Relaxed structures from a DFT study of interstitial F at the Ga core of the 90° Shockley partial in GaSb (F-43m)

They can include metastable forms and reference structures, such as a clean host or a free molecule. Learned potentials proposed many of the starting structures, and made any amorphous part.

The defect in the dipole's cell (FGa288Sb288, charge -1), relaxed in r2SCAN:
577
Lattice="21.2393 -21.3152 0.0118 23.7565 21.3152 -0.032 0 0 17.3492" pbc="T T T"
Sb 22.119 -18.208 0.012
Ga 24.595 -17.311 0.01
Sb 24.49 -14.655 0.007
Sb 16.974 -14.636 0.009
Ga 19.486 -13.749 0.012
Ga 26.957 -13.72 0.001
Sb 11.881 -11.095 0.02
Sb 19.446 -11.088 0.009
Sb 26.921 -11.079 -0.001
Ga 21.957 -10.206 0.006
Sb 29.426 -7.564 -0.006
Sb 21.984 -7.548 0.006
Ga 24.491 -6.655 0.002
Ga 31.917 -6.701 0.015
Ga 9.302 -6.619 0.017
Ga 16.987 -6.639 0
Sb 9.212 -3.955 0.019
Sb 24.61 -3.995 0
Sb 31.964 -4.05 0.014
Ga 19.689 -3.174 -0.001
Ga 4.147 -3.102 0.017
Ga 27.119 -3.096 -0.007
Sb 20.133 -0.564 0.032
Ga 1.228 0.449 0.034
Sb 22.847 3.103 -0.006
Sb 38.349 3.065 0.005
Sb 15.465 3.262 -0.001
Ga 25.367 4.005 -0.006
Ga 40.846 4.02 -0.011
Sb 33.096 6.605 0.022
Sb 18.059 6.668 0.01
Sb 25.498 6.665 -0.004
Ga 28.017 7.547 0.001
Ga 35.626 7.525 -0.006
Ga 20.532 7.563 -0.005
Sb 20.572 10.211 0
Sb 28.061 10.212 -0.002
Ga 15.608 11.044 0.023
Ga 23.057 11.109 -0.009
Ga 30.577 11.098 0.012
Sb 23.021 13.765 -0.011
Sb 30.554 13.768 -0.005
Ga 18.052 14.574 -0.016
Ga 25.513 14.658 -0.013
Sb 25.408 17.315 -0.02
Ga 20.401 18.184 -0.017
Sb 3.77 -0.447 0.098
Ga 8.597 0.423 0.075
Ga 33.07 3.912 0.068
Sb 15.582 13.681 0.065
Ga 34.464 -3.261 0.186
Ga 14.93 0.687 0.332
Sb 34.984 -0.681 0.692
Ga 12.661 0.66 1.351
Sb 37.622 -0.654 1.918
Sb 13.231 -3.86 2.002
Sb 11.858 3.15 2.036
Sb 30.627 -11.101 2.143
Ga 13.175 -6.545 2.093
Ga 15.861 -3.037 2.145
Sb 31.103 -0.496 2.122
Ga 18.917 0.435 2.134
Ga 26.293 0.459 2.103
Ga 42.512 0.473 2.139
Ga 7.03 4.052 2.119
Ga 14.261 4.159 2.138
Ga 9.419 7.587 2.095
Sb 21.651 17.289 2.149
Ga 24.119 18.195 2.147
Sb 18.388 -18.191 2.178
Ga 20.879 -17.293 2.182
Sb 20.754 -14.641 2.176
Sb 28.191 -14.624 2.152
Ga 15.657 -13.794 2.179
Ga 23.248 -13.757 2.173
Sb 15.652 -11.107 2.171
Sb 23.203 -11.103 2.17
Ga 33.126 -10.288 2.158
Ga 10.622 -10.16 2.192
Ga 18.177 -10.208 2.181
Ga 25.692 -10.204 2.171
Sb 33.112 -7.661 2.164
Sb 25.715 -7.553 2.169
Sb 10.636 -7.464 2.18
Sb 18.213 -7.538 2.187
Ga 20.748 -6.677 2.19
Ga 28.209 -6.673 2.161
Sb 5.455 -3.967 2.195
Sb 20.874 -4.022 2.203
Sb 28.302 -4.016 2.162
Ga 38.003 -3.269 2.166
Ga 30.796 -3.154 2.187
Ga 23.395 -3.096 2.169
Ga 7.963 -3.021 2.232
Sb 16.407 -0.433 2.229
Sb 23.751 -0.446 2.167
Ga 5.084 0.456 2.249
Sb 4.593 3.099 2.168
Sb 19.157 3.099 2.161
Sb 26.635 3.108 2.15
Ga 36.932 3.862 2.166
Ga 21.638 4.004 2.172
Ga 29.203 3.969 2.16
Sb 29.294 6.644 2.161
Sb 36.884 6.57 2.155
Sb 21.762 6.659 2.16
Sb 14.348 6.767 2.173
Ga 31.838 7.507 2.205
Ga 16.848 7.563 2.166
Ga 24.257 7.563 2.163
Sb 16.851 10.195 2.19
Sb 24.303 10.223 2.163
Sb 31.867 10.202 2.178
Ga 19.327 11.087 2.168
Ga 26.806 11.117 2.163
Sb 19.289 13.734 2.168
Sb 26.786 13.78 2.16
Ga 21.761 14.636 2.159
Ga 29.294 14.684 2.166
Sb 23.772 20.853 2.158
Ga 35.587 -6.816 2.274
Sb 34.286 3.011 2.29
Sb 35.56 -4.185 2.373
Sb 7.674 -0.357 2.415
Ga 33.549 0.446 2.609
Sb 12.668 -0.381 3.881
Ga 12.084 -2.973 4.227
Sb 41.226 -0.463 4.244
Ga 29.879 0.449 4.248
Ga 38.653 0.453 4.2
Ga 10.66 4.108 4.225
Sb 22.128 -18.204 4.349
Sb 16.971 -14.651 4.342
Sb 24.483 -14.658 4.343
Ga 19.484 -13.762 4.343
Ga 26.962 -13.769 4.336
Sb 19.449 -11.102 4.342
Sb 26.908 -11.124 4.335
Ga 29.39 -10.254 4.318
Ga 14.395 -10.155 4.329
Ga 21.961 -10.226 4.344
Sb 21.996 -7.571 4.348
Sb 29.381 -7.621 4.328
Sb 14.413 -7.462 4.302
Ga 31.88 -6.849 4.332
Ga 24.494 -6.659 4.338
Sb 31.882 -4.231 4.33
Sb 24.611 -4.003 4.334
Ga 27.114 -3.108 4.329
Sb 27.395 -0.454 4.311
Ga 1.248 0.459 4.327
Sb 15.439 3.095 4.264
Sb 22.868 3.1 4.33
Sb 38.318 3.097 4.318
Sb 8.195 3.227 4.327
Ga 17.933 3.974 4.318
Ga 25.39 4.002 4.323
Ga 40.842 4.005 4.306
Sb 18.031 6.633 4.335
Sb 10.654 6.737 4.252
Sb 25.511 6.669 4.325
Ga 20.519 7.526 4.328
Ga 35.628 7.511 4.335
Ga 13.126 7.605 4.338
Ga 28.033 7.561 4.325
Sb 13.115 10.227 4.343
Sb 20.557 10.181 4.331
Sb 28.086 10.235 4.326
Ga 23.041 11.09 4.332
Ga 30.608 11.145 4.336
Sb 23.008 13.748 4.329
Sb 30.62 13.834 4.327
Ga 18.052 14.597 4.346
Ga 25.498 14.641 4.325
Sb 25.384 17.297 4.318
Ga 20.408 18.201 4.313
Ga 24.605 -17.306 4.351
Sb 11.883 -11.105 4.354
Ga 16.963 -6.606 4.355
Ga 9.388 -6.497 4.357
Sb 39.216 -4.07 4.361
Sb 17.052 -3.937 4.362
Sb 9.414 -3.788 4.359
Ga 4.113 -3.117 4.35
Ga 19.625 -3.074 4.353
Sb 3.755 -0.458 4.35
Sb 19.968 -0.43 4.412
Ga 15.165 0.415 4.383
Ga 22.521 0.446 4.361
Sb 30.434 3.066 4.357
Sb 33.091 6.595 4.405
Ga 15.617 11.034 4.366
Sb 15.601 13.661 4.407
Ga 34.292 -3.288 4.539
Ga 33.054 3.9 4.465
Ga 8.792 0.662 4.69
Sb 33.808 -0.695 5.062
Ga 11.073 0.648 5.696
Sb 31.16 -0.667 6.265
Sb 37.667 -0.502 6.434
Ga 42.492 0.457 6.419
Sb 11.818 3.14 6.367
Ga 9.428 7.574 6.44
Sb 18.359 -18.204 6.512
Ga 20.858 -17.309 6.516
Sb 20.741 -14.653 6.517
Sb 28.188 -14.615 6.521
Ga 23.239 -13.773 6.516
Ga 15.706 -13.74 6.509
Sb 15.676 -11.071 6.493
Sb 23.194 -11.118 6.516
Sb 30.63 -11.104 6.486
Ga 10.623 -10.165 6.522
Ga 18.2 -10.196 6.509
Ga 25.682 -10.222 6.502
Ga 33.116 -10.25 6.523
Sb 25.699 -7.573 6.508
Sb 33.107 -7.624 6.53
Sb 10.635 -7.47 6.522
Sb 18.234 -7.536 6.504
Ga 20.758 -6.658 6.508
Ga 28.192 -6.711 6.501
Ga 13.173 -6.551 6.493
Sb 28.255 -4.067 6.504
Sb 5.428 -4.003 6.509
Sb 20.88 -4.002 6.502
Sb 13.221 -3.861 6.482
Ga 30.743 -3.267 6.478
Ga 37.962 -3.167 6.509
Ga 23.406 -3.099 6.503
Ga 7.923 -3.05 6.506
Sb 23.749 -0.451 6.514
Ga 26.256 0.477 6.494
Sb 4.592 3.111 6.511
Sb 19.121 3.087 6.5
Sb 26.617 3.121 6.503
Ga 14.31 3.994 6.452
Ga 21.632 3.98 6.495
Ga 29.165 4.006 6.496
Ga 37.04 3.991 6.526
Ga 7.038 4.065 6.524
Sb 14.33 6.647 6.48
Sb 21.752 6.644 6.498
Sb 29.278 6.67 6.504
Sb 36.951 6.659 6.501
Ga 16.817 7.519 6.506
Ga 24.254 7.543 6.495
Ga 31.815 7.546 6.54
Sb 16.84 10.163 6.53
Sb 24.297 10.204 6.497
Sb 31.859 10.227 6.514
Ga 19.322 11.055 6.5
Ga 26.801 11.095 6.496
Sb 19.296 13.702 6.499
Sb 26.773 13.757 6.491
Ga 21.76 14.642 6.495
Ga 29.278 14.653 6.49
Sb 21.654 17.301 6.487
Ga 24.126 18.206 6.486
Sb 23.799 20.868 6.462
Ga 35.594 -6.8 6.579
Sb 35.566 -4.17 6.647
Ga 15.819 -3.004 6.554
Sb 7.334 -0.435 6.612
Ga 4.855 0.449 6.557
Ga 18.686 0.441 6.589
Sb 34.52 3.064 6.634
Sb 16.076 -0.345 6.738
Ga 35.24 0.492 6.942
Sb 11.067 -0.412 8.201
Ga 30.133 0.451 8.544
Sb 14.448 -7.514 8.639
Ga 11.715 -3.005 8.551
Sb 27.548 -0.455 8.597
Sb 41.385 -0.466 8.625
Ga 38.903 0.439 8.554
Sb 30.473 3.093 8.635
Ga 10.692 4.084 8.558
Sb 10.648 6.712 8.606
Ga 13.135 7.548 8.646
Sb 22.116 -18.209 8.687
Ga 24.592 -17.314 8.686
Sb 24.49 -14.658 8.683
Sb 16.975 -14.636 8.684
Ga 19.486 -13.749 8.687
Ga 26.956 -13.721 8.677
Sb 11.882 -11.094 8.694
Sb 19.447 -11.089 8.684
Sb 26.921 -11.079 8.674
Ga 14.408 -10.191 8.667
Ga 21.957 -10.205 8.682
Ga 29.412 -10.21 8.654
Sb 29.428 -7.565 8.67
Sb 21.986 -7.545 8.685
Ga 24.493 -6.654 8.677
Ga 31.917 -6.699 8.69
Ga 9.304 -6.619 8.691
Ga 16.988 -6.641 8.676
Sb 39.206 -4.101 8.653
Sb 9.213 -3.955 8.692
Sb 17.109 -3.982 8.672
Sb 24.61 -3.994 8.679
Sb 31.965 -4.049 8.689
Ga 4.146 -3.103 8.691
Ga 19.664 -3.106 8.679
Ga 27.119 -3.097 8.668
Sb 20.008 -0.459 8.692
Ga 1.227 0.448 8.709
Ga 22.522 0.452 8.661
Sb 8.271 3.106 8.658
Sb 22.85 3.102 8.672
Sb 38.35 3.065 8.679
Sb 15.515 3.231 8.673
Ga 33.072 3.912 8.742
Ga 17.997 4.046 8.669
Ga 25.372 4.008 8.67
Ga 40.846 4.02 8.664
Sb 33.097 6.606 8.697
Sb 18.062 6.682 8.677
Sb 25.496 6.666 8.671
Ga 28.017 7.547 8.675
Ga 35.627 7.526 8.668
Ga 20.546 7.559 8.67
Sb 13.124 10.178 8.656
Sb 20.571 10.208 8.674
Sb 28.06 10.211 8.672
Ga 15.606 11.047 8.695
Ga 23.056 11.106 8.665
Ga 30.577 11.099 8.686
Sb 15.581 13.684 8.739
Sb 23.02 13.763 8.663
Sb 30.554 13.768 8.669
Ga 18.052 14.574 8.658
Ga 25.512 14.656 8.661
Sb 25.406 17.313 8.655
Ga 20.401 18.183 8.657
Sb 3.769 -0.448 8.773
Ga 8.597 0.427 8.753
Ga 34.465 -3.259 8.861
Ga 14.954 0.668 9.016
Sb 34.985 -0.68 9.367
Ga 12.661 0.66 10.006
Sb 37.623 -0.654 10.592
Sb 13.232 -3.86 10.676
Sb 11.883 3.153 10.698
Sb 28.19 -14.624 10.826
Ga 23.248 -13.759 10.847
Sb 15.653 -11.106 10.845
Sb 23.204 -11.106 10.843
Sb 30.627 -11.1 10.818
Ga 33.125 -10.286 10.829
Ga 25.692 -10.204 10.846
Sb 33.113 -7.66 10.837
Sb 25.717 -7.553 10.844
Ga 28.21 -6.673 10.835
Ga 13.176 -6.546 10.769
Sb 28.303 -4.017 10.836
Ga 38.003 -3.269 10.841
Ga 23.388 -3.088 10.842
Ga 15.864 -3.041 10.823
Sb 31.106 -0.496 10.794
Sb 23.72 -0.439 10.834
Ga 26.27 0.459 10.768
Ga 42.511 0.473 10.814
Sb 4.593 3.097 10.842
Sb 19.149 3.085 10.831
Sb 26.637 3.105 10.823
Ga 36.933 3.862 10.841
Ga 21.64 3.995 10.848
Ga 29.204 3.968 10.832
Ga 7.029 4.052 10.792
Ga 14.298 4.137 10.819
Sb 29.293 6.643 10.835
Sb 36.885 6.571 10.83
Sb 21.76 6.653 10.839
Sb 14.353 6.751 10.842
Ga 9.418 7.587 10.77
Ga 16.845 7.565 10.845
Ga 24.256 7.56 10.84
Sb 24.301 10.22 10.838
Ga 19.328 11.087 10.843
Ga 26.805 11.116 10.838
Sb 19.288 13.734 10.842
Sb 26.785 13.779 10.834
Ga 21.761 14.636 10.833
Ga 29.293 14.683 10.84
Sb 21.651 17.289 10.824
Ga 24.119 18.194 10.821
Sb 23.771 20.853 10.833
Sb 18.386 -18.191 10.853
Ga 20.877 -17.293 10.857
Sb 20.753 -14.642 10.851
Ga 15.658 -13.793 10.853
Ga 10.622 -10.16 10.867
Ga 18.179 -10.206 10.854
Sb 10.636 -7.463 10.854
Sb 18.215 -7.535 10.861
Ga 35.587 -6.815 10.949
Ga 20.742 -6.648 10.855
Sb 5.454 -3.968 10.868
Sb 20.861 -3.986 10.87
Ga 30.796 -3.154 10.861
Ga 7.962 -3.022 10.905
Sb 16.425 -0.43 10.914
Ga 18.942 0.415 10.928
Ga 5.083 0.454 10.924
Ga 31.837 7.506 10.879
Sb 16.851 10.197 10.858
Sb 31.867 10.202 10.852
Sb 35.56 -4.184 11.049
Sb 34.287 3.012 10.965
Sb 7.673 -0.359 11.091
Ga 33.551 0.446 11.284
Sb 12.656 -0.382 12.533
Ga 12.079 -2.976 12.898
Sb 41.226 -0.463 12.919
Ga 29.875 0.449 12.914
Ga 38.652 0.453 12.875
Ga 10.666 4.104 12.89
Sb 10.657 6.734 12.923
Sb 22.128 -18.204 13.023
Ga 24.605 -17.306 13.025
Sb 16.971 -14.651 13.017
Sb 24.483 -14.658 13.017
Ga 19.483 -13.761 13.018
Ga 26.961 -13.769 13.01
Sb 11.882 -11.105 13.028
Sb 19.449 -11.101 13.016
Sb 26.908 -11.123 13.009
Ga 29.39 -10.254 12.993
Ga 14.396 -10.155 13.003
Ga 21.96 -10.222 13.011
Sb 21.994 -7.566 13.007
Sb 29.381 -7.621 13.004
Sb 14.414 -7.464 12.977
Ga 31.88 -6.849 13.007
Ga 24.492 -6.656 13.009
Ga 16.964 -6.601 13.026
Ga 9.386 -6.499 13.031
Sb 31.881 -4.232 13.004
Sb 39.216 -4.071 13.035
Sb 24.608 -4.001 13.004
Sb 17.061 -3.933 13.037
Sb 9.411 -3.79 13.032
Ga 4.113 -3.117 13.025
Ga 27.111 -3.107 13
Ga 19.627 -3.01 13.02
Sb 3.753 -0.459 13.024
Sb 27.391 -0.453 12.971
Ga 22.472 0.434 13.027
Ga 1.247 0.459 13.001
Sb 15.446 3.091 12.962
Sb 22.875 3.089 13.002
Sb 30.433 3.066 13.031
Sb 38.318 3.097 12.994
Sb 8.199 3.225 12.995
Ga 17.936 3.99 12.985
Ga 25.39 4.002 12.993
Ga 40.841 4.006 12.982
Sb 18.03 6.645 13.009
Sb 25.512 6.669 13.001
Ga 20.521 7.53 13.006
Ga 35.628 7.51 13.009
Ga 13.128 7.606 13.003
Ga 28.033 7.561 12.999
Sb 13.116 10.227 13.01
Sb 20.558 10.184 13.006
Sb 28.086 10.235 13
Ga 15.619 11.032 13.039
Ga 23.042 11.093 13.007
Ga 30.608 11.145 13.01
Sb 23.009 13.749 13.003
Sb 30.619 13.833 13.001
Ga 18.052 14.597 13.02
Ga 25.499 14.642 12.999
Sb 25.384 17.297 12.992
Ga 20.409 18.201 12.988
Ga 15.145 0.411 13.055
Ga 33.053 3.899 13.14
Sb 33.09 6.595 13.079
Sb 15.602 13.66 13.08
Ga 34.29 -3.288 13.214
Sb 19.913 -0.369 13.226
Ga 8.79 0.659 13.365
Sb 33.803 -0.694 13.738
Ga 11.072 0.646 14.368
Sb 31.153 -0.667 14.936
Sb 11.81 3.14 15.038
Sb 20.883 -4.016 15.148
Sb 37.665 -0.502 15.108
Ga 42.491 0.457 15.094
Sb 19.163 3.144 15.142
Ga 14.289 4.018 15.13
Sb 14.33 6.665 15.148
Ga 9.431 7.571 15.114
Sb 23.799 20.869 15.137
Sb 18.36 -18.204 15.187
Ga 20.858 -17.308 15.19
Sb 20.741 -14.652 15.191
Sb 28.19 -14.615 15.194
Ga 23.238 -13.77 15.189
Ga 15.705 -13.74 15.184
Sb 15.675 -11.071 15.168
Sb 23.192 -11.114 15.186
Sb 30.632 -11.106 15.16
Ga 33.117 -10.252 15.194
Ga 10.619 -10.171 15.197
Ga 18.198 -10.194 15.182
Ga 25.681 -10.22 15.176
Sb 25.697 -7.571 15.18
Sb 33.108 -7.625 15.204
Sb 10.628 -7.479 15.197
Sb 18.232 -7.535 15.177
Ga 20.76 -6.665 15.17
Ga 28.189 -6.709 15.175
Ga 13.162 -6.564 15.166
Sb 28.253 -4.066 15.177
Sb 5.428 -4.002 15.183
Sb 13.203 -3.882 15.154
Ga 30.741 -3.268 15.152
Ga 37.961 -3.168 15.183
Ga 23.404 -3.098 15.175
Ga 7.924 -3.049 15.181
Ga 15.791 -3.033 15.22
Sb 23.765 -0.451 15.161
Ga 4.853 0.451 15.23
Ga 26.265 0.477 15.158
Sb 4.594 3.112 15.184
Sb 26.615 3.121 15.175
Ga 21.657 4.012 15.156
Ga 29.162 4.005 15.17
Ga 37.038 3.991 15.201
Ga 7.042 4.065 15.194
Sb 21.765 6.666 15.176
Sb 29.277 6.669 15.178
Sb 36.95 6.659 15.176
Ga 16.824 7.521 15.193
Ga 31.813 7.544 15.215
Ga 24.263 7.557 15.17
Sb 16.841 10.165 15.204
Sb 24.303 10.214 15.172
Sb 31.856 10.224 15.189
Ga 19.323 11.057 15.176
Ga 26.806 11.101 15.17
Sb 19.297 13.704 15.173
Sb 26.775 13.761 15.166
Ga 21.76 14.643 15.17
Ga 29.28 14.655 15.165
Sb 21.655 17.302 15.162
Ga 24.126 18.207 15.161
Ga 35.595 -6.803 15.253
Sb 35.566 -4.172 15.322
Sb 7.33 -0.436 15.285
Sb 34.519 3.064 15.309
Sb 15.995 -0.394 15.403
Ga 35.238 0.492 15.618
Ga 18.522 0.578 15.638
Sb 11.068 -0.41 16.88
Ga 11.712 -3.003 17.226
Ga 38.902 0.438 17.228
Ga 30.133 0.451 17.219
Ga 10.686 4.081 17.235
Ga 14.406 -10.191 17.342
Ga 29.413 -10.21 17.328
Sb 14.447 -7.515 17.313
Sb 39.207 -4.101 17.328
Sb 17.108 -3.982 17.343
Sb 27.55 -0.454 17.268
Sb 41.385 -0.466 17.3
Ga 22.587 0.442 17.33
F 17.787 1.354 17.264
Sb 8.266 3.104 17.332
Sb 30.47 3.093 17.31
Ga 17.976 4.006 17.327
Sb 10.649 6.709 17.281
Ga 13.134 7.553 17.32
Sb 13.124 10.181 17.33
